Computed values

SiO2(101) (α-cristobalite, 4.9 Si-H/nm²), butanethiol adsorbed, 1.63 nm² cell
functional: optB88-vdW//r²SCAN+rVV10
remark: not checked against measurements
molecular E_ads, negative for exothermic adsorption: -0.56 eV

clean (111) surface of copper, H2 adsorbed on a full inhibitor layer of butylphosphonic acid (bound by BuPO3H2 → PC4H10O3* + ½ H2; 5.4 per nm²), 1.48 nm² cell
functional: optB88-vdW//r²SCAN+rVV10
remark: r2SCAN+rVV10 missed its lab check on layers' densities and losses; includes a rearrangement of the surface
molecular E_ads, negative for exothermic adsorption: -0.05 eV

clean (0001) surface of ruthenium, RuO4 adsorbed on a full inhibitor layer of hexafluoroacetylacetone (enol) (bound by Hhfac → C5HO2F6* + ½ H2; 2.5 per nm²), less one molecule per cell,, 1.57 nm² cell
functional: r²SCAN+rVV10
remark: not checked against measurements
molecular E_ads, negative for exothermic adsorption: -4.66 eV

β-phase Si3N4(0001) covered by 6.0 OH and 6.0 NH per nm², bis(acetylacetonato)dioxomolybdenum adsorbed, 1.50 nm² cell
functional: HSE06-D3(BJ)//r²SCAN+rVV10
remark: not checked against measurements; the slab has a lower form
molecular E_ads, negative for exothermic adsorption: -1.47 eV

clean (110) surface of tungsten, (tert-butylimido)tris(dimethylamido)tantalum adsorbed on a full inhibitor layer of aniline (bound by aniline → C6H6N* + ½ H2; 2.0 per nm²), 1.48 nm² cell
functional: optB88-vdW//r²SCAN+rVV10
remark: not checked against measurements
molecular E_ads, negative for exothermic adsorption: -1.26 eV

bare Mo(110), tetrakis(dimethylamido)zirconium adsorbed, 1.12 nm² cell
functional: r²SCAN+rVV10
remark: crowded by its periodic images
molecular E_ads, negative for exothermic adsorption: -3.87 eV

TiN(100) (clean surface), bis(tert-butylimido)bis(dimethylamido)molybdenum adsorbed on a full inhibitor layer of butanethiol (bound by BuSH → C4H9S* + ½ H2; 5.6 per nm²), 1.78 nm² cell
functional: rev-vdW-DF2//r²SCAN+rVV10
remark: not checked against measurements; the reference layer relaxed to a lower form
molecular E_ads, negative for exothermic adsorption: -0.50 eV